Calculated properties

the (10-10) GaIn₂Mg₆ surface (space group P-62m) (13.9 Å thick film) was studied in r²SCAN+SOC, where its electron work function equals 4.0 eV.
Within DFT-PBEsol, a (110) film of Au₄PdCa₅ (around 8 Å in thickness) is found to have an electron work function of 3.0 eV.
Within DFT-HSE06, the (11-20) In₂AuNiPd surface (space group P3m1) (4.4 Å thick film) is found to have an electron work function of 4.3 eV.
A sheet of Ni5SiSe2 (space group I4/mmm) (2 layers) was studied in r²SCAN+D3(BJ), where its electron work function equals 4.8 eV.
the (110) AgMn₂Hf₃ surface (space group P4/mmm) (4.4 Å thick film) was studied in DFT-PBEsol, where its electron work function equals 3.9 eV.
the (010) Cu₄Ca₃Si₂ surface (space group C2/m) (8.0 Å thick film) was studied in DFT-HSE06, where its electron work function equals 3.7 eV.
Within r²SCAN+rVV10, the (10-10) surface of NiCu2Zn3 (space group P-3m1) (10.6 Å film) is found to have an electron work function of 4.5 eV.
Within DFT-r2SCAN, a (100) film of NiCoBaP₂ (around 8 Å in thickness) is found to have an electron work function of 3.6 eV.
the (001) SnRh₂ surface (space group Pnma) (12.0 Å thick film) was studied in SOGGA, where its electron work function equals 4.5 eV.
Within WC, a (001) film of SnAg₅Sc₆ (slab thickness ca. 7 Å, Miller indices {110} in the underlying cubic lattice, Mg substitution at the outermost Ag positions) is found to have an electron work function of 3.5 eV.
Within DFT-HSE06, the (10-10) surface of Pd3Au3Ag (space group P63/m) (12.9 Å film) is found to have an electron work function of 5.0 eV.
Within vdW-DF-C09, the (110) surface of HfTi3C2N2 (space group P4mm) (10.9 Å film) is found to have an electron work function of 3.3 eV.